Crystal; Space group; experimental value; Theory; Remark; Formation energy per atom [eV/atom]
Sn3Ni8; #12; -; PBEsol; -; -0.18
IrK2Br6; #225; -; r2SCAN; -; -1.21
Zr3MgC; #221; -; PBEsol; -; -0.38
Nb3SiC; #63; -; MS1; doubtful: it includes the strain energy of another functional's geometry; -0.61
RhRuAl; Fmmm; -; PBEsol; -; -0.18
NaAgGa2S4; I-42m; -; MACE-MPA-0 (machine-learned potential); -; -0.70
PdCaSe2O6; #15; -; HSE06; -; -1.33
GaScCl6; #5; -; PET-MAD-S 1.6+D3(BJ) (machine-learned potential); -; -1.94
Ta3MoC4; R-3m; -; PBEsol; -; -0.49
YGaSnSi; P4/mmm; -; r2SCAN+SOC; -; -0.38
Ti2VMo2; R-3m; -; r2SCAN; -; -0.07
C6H12AgN2O8; #2; -; LDA; doubtful: it includes the strain energy of another functional's geometry; -0.72
Ba3As2N; #189; -; r2SCAN; -; -0.94
AlPO4; #4; AlPO4 (phase not stated): formation enthalpy = -1733.8 kJ/mol (single crystal, 298 K); r2SCAN; -; -2.92
Ni7Ta; #225; -; SevenNet-0 (machine-learned potential); -; -0.19
Ga2Al2SSe5; #164; -; HSE06+D3(BJ); doubtful: it includes the strain energy of another functional's geometry; -0.77